First-principles data

Sn3PtS8 (R-3m) by HSE06+D3(BJ) => calculated widest gap in the density of states around E_F 1.841 eV, calculated highest occupied to lowest unoccupied eigenvalue gap 1.841 eV
HfLiAu3Hg (Cm, monoclinic) by vdW-DF-cx (remark: doubtful: it includes the strain energy of another functional's geometry) => E_form -0.34 eV atom⁻¹
BaCuBiTe3 (P-1), Ti substituting for Bi, 1 in 6 by r²SCAN => a-axis lattice constant 4.449 Å, lattice parameter b 9.492 Å, length of lattice vector c 9.779 Å, ⟨d⟩ from the doped site to its 6 NNs 2.915 Å, change in average atomic volume -2.031 %
(0 1 0) Sr3In2As4 surface (C2/m, monoclinic), 8.7 Å thick film by HSE06 => ionization potential (IP) 4.01 eV
(0 1 0) CoNi5Zn6 surface (Cmmm, orthorhombic), 17.4 Å thick film by PBEsol => E_surf 1.92 J m-2
Ta2PdSe6 (C2/m, monoclinic) by vdW-DF2 => average DOS within approximately ±0.4 eV of the Fermi level 0.175 states/eV per atom
CuAgBiF8 (Cm, monoclinic) by rev-vdW-DF2 => ρ_calc 5.403 g/cm3, average nearest-neighbor distance 1.970 Å, a-axis lattice constant 9.341 Å, lattice parameter b 7.131 Å, length of lattice vector c 4.962 Å, conventional unit-cell parameter β 98.08 °
ZrSnS2Te2 (Pm, monoclinic), sheet, 3-layer by r2SCAN+D3(BJ) (remark: doubtful) => work function Φ 5.61 eV